Computed values

second transition state in the aqueous cleavage of the Si-O bond of Si(CH3)(OH)2-OSiH3 (a low-k organosilicate cluster model) by H3PO4, 6 further explicit waters, etchant at 1 mol/L, associative path; at this point: Si-O breaks by ωB97M-V/SMD//B3LYP-D4 => Si-O Wiberg bond order (bond to the leaving group) 0.19, intrinsic atomic orbital partial charge on the central silicon atom 1.80 e, leaving-oxygen IAO charge -0.87 e
first transition state in the aqueous cleavage of the Si-O bond of SiF3-OTi(OH)3 (a cluster model of a silicate of Ti) by water (helped by H3PO4), 3 further explicit waters, etchant at 1 mol/L, associative path; at this point: Si-O forms by ωB97M-V/SMD//B3LYP-D4 => Si-O Wiberg bond order (bond to the leaving group) 0.83, intrinsic atomic orbital partial charge on the central silicon atom 2.03 e, leaving-oxygen IAO charge -0.95 e, Si-O Wiberg bond order (forming bond) 0.24
the second transition state in the aqueous cleavage of the Si-O bond of Si-OH at a bridgehead of the cage Si(OSiH2O)3SiH (a cluster model of SiO2) by water, 3 further explicit waters, in pure water, associative path; at this point: 2 H transfers by ωB97M-V/SMD//B3LYP-D4 => Si-O Wiberg bond order (bond to the leaving group) 0.68, intrinsic atomic orbital partial charge on the central silicon atom 1.85 e, leaving-oxygen IAO charge -0.87 e
intermediate in the aqueous cleavage of the Si-O bond of Si(OH)2-O in the ring Si(OH)2O(SiH2O)2 (a cluster model of strained SiO2) by two HF, 3 further explicit waters, etchant at 1 mol/L, its parts already together, associative path; at this point: adduct by ωB97M-V/SMD//B3LYP-D4 => Si-O Wiberg bond order (bond to the leaving group) 0.50, intrinsic atomic orbital partial charge on the central silicon atom 1.91 e, leaving-oxygen IAO charge -1.00 e, Wiberg bond order of the new Si–F bond 0.49
second intermediate in the aqueous cleavage of the Si-O bond of SiF3-OHf(OH)3 (a cluster model of a silicate of Hf) by water, 3 further explicit waters, in pure water, associative path; at this point: adduct by ωB97M-V/SMD//B3LYP-D4 => Si-O Wiberg bond order (bond to the leaving group) 0.62, intrinsic atomic orbital partial charge on the central silicon atom 2.01 e, leaving-oxygen IAO charge -0.83 e
second intermediate in the aqueous cleavage of the Si-O bond of SiF3-OAl(OH)2(H2O) (a cluster model of a silicate of Al) by HF2⁻, 3 further explicit waters, etchant at 1 mol/L, associative path; at this point: adduct by ωB97M-V/SMD//B3LYP-D4 => Si-O Wiberg bond order (bond to the leaving group) 0.60, intrinsic atomic orbital partial charge on the central silicon atom 2.07 e, leaving-oxygen IAO charge -0.89 e
first intermediate in the aqueous cleavage of the Si-O bond of Si(C(CH3)3)(OH)2-OSiH3 (a cluster model of a low-k film or a silane's monolayer) by HF with H3O⁺, 3 further explicit waters, etchant at 1 mol/L, its parts already together, associative path; at this point: adduct by ωB97M-V/SMD//B3LYP-D4 => Si-O Wiberg bond order (bond to the leaving group) 0.71, intrinsic atomic orbital partial charge on the central silicon atom 1.79 e, leaving-oxygen IAO charge -1.01 e, Wiberg bond order of the new Si–F bond 0.50
first intermediate in the aqueous cleavage of the Si-O bond of Si(OH)2-O in the ring Si(OH)2O(SiH2O)3 (a cluster model of SiO2) by HF with HCl, 3 further explicit waters, etchant at 1 mol/L, its parts already together, associative path; at this point: adduct by ωB97M-V/SMD//B3LYP-D4 => Si-O Wiberg bond order (bond to the leaving group) 0.69, intrinsic atomic orbital partial charge on the central silicon atom 1.92 e, leaving-oxygen IAO charge -1.02 e, Wiberg bond order of the new Si–F bond 0.49
first intermediate in the aqueous cleavage of the Si-O bond of SiF3-OHf(OH)3 (a cluster model of a silicate of Hf) by HF2⁻, 3 further explicit waters, etchant at 1 mol/L, associative path; at this point: adduct by ωB97M-V/SMD//B3LYP-D4 => Si-O Wiberg bond order (bond to the leaving group) 0.76, intrinsic atomic orbital partial charge on the central silicon atom 2.03 e, leaving-oxygen IAO charge -0.95 e
second intermediate in the aqueous cleavage of the Si-O bond of Si(OH)3-OH by H3PO4, no further explicit waters, etchant at 1 mol/L, associative path; at this point: adduct by ωB97M-V/SMD//B3LYP-D4 => Si-O Wiberg bond order (bond to the leaving group) 0.31, intrinsic atomic orbital partial charge on the central silicon atom 1.91 e, leaving-oxygen IAO charge -0.68 e
intermediate in the aqueous cleavage of the Si-O bond of Si(CH3)2-O in the ring Si(CH3)2O(SiH2O) (a cluster model of a low-k organosilicate) by acid hydrolysis with H3O⁺, 3 further explicit waters, etchant at 1 mol/L, associative path; at this point: adduct by ωB97M-V/SMD//B3LYP-D4 => Si-O Wiberg bond order (bond to the leaving group) 0.63, intrinsic atomic orbital partial charge on the central silicon atom 1.66 e, leaving-oxygen IAO charge -0.97 e
second intermediate in the aqueous cleavage of the Si-O bond of Si(OSi(OH)3)F2-OSi(OH)3 (a cluster model of SiO2) by HF2⁻, 3 further explicit waters, etchant at 1 mol/L, associative path; at this point: adduct by ωB97M-V/SMD//B3LYP-D4 => Si-O Wiberg bond order (bond to the leaving group) 0.47, intrinsic atomic orbital partial charge on the central silicon atom 1.95 e, leaving-oxygen IAO charge -0.99 e
first transition state in the aqueous cleavage of the Si-O bond of Si(OH)2F-OH by H2PO4⁻, 3 further explicit waters, etchant at 1 mol/L, associative path; at this point: Si-O forms by ωB97M-V/SMD//B3LYP-D4 => Si-O Wiberg bond order (bond to the leaving group) 0.69, intrinsic atomic orbital partial charge on the central silicon atom 1.95 e, leaving-oxygen IAO charge -0.88 e, Si-O Wiberg bond order (forming bond) 0.21
first transition state in the aqueous cleavage of the Si-O bond of Si(OH)3-OAs(OH)2 (a cluster model of arsenic-doped oxide) by HF with H3PO4, 3 further explicit waters, etchant at 1 mol/L, its parts already together, associative path; at this point: Si-F forms and H transfer by ωB97M-V/SMD//B3LYP-D4 => Si-O Wiberg bond order (bond to the leaving group) 0.72, intrinsic atomic orbital partial charge on the central silicon atom 1.90 e, leaving-oxygen IAO charge -0.95 e, Si-F Wiberg bond order (forming bond) 0.22
second transition state in the aqueous cleavage of the Si-O bond of Si(OH)3-OC2H5 (a cluster model of deposited SiO2) by water (helped by H3PO4), 3 further explicit waters, etchant at 1 mol/L, associative path; at this point: H transfer by ωB97M-V/SMD//B3LYP-D4 => Si-O Wiberg bond order (bond to the leaving group) 0.38, intrinsic atomic orbital partial charge on the central silicon atom 1.88 e, leaving-oxygen IAO charge -0.57 e
first transition state in the aqueous cleavage of the Si-O bond of Si(OH)2-O in the ring Si(OH)2O(SiH2O)3 (a cluster model of SiO2) by H2F3⁻, 3 further explicit waters, etchant at 1 mol/L, associative path; at this point: Si-F forms and H transfer by ωB97M-V/SMD//B3LYP-D4 => Si-O Wiberg bond order (bond to the leaving group) 0.70, intrinsic atomic orbital partial charge on the central silicon atom 1.91 e, leaving-oxygen IAO charge -1.01 e, Si-F Wiberg bond order (forming bond) 0.23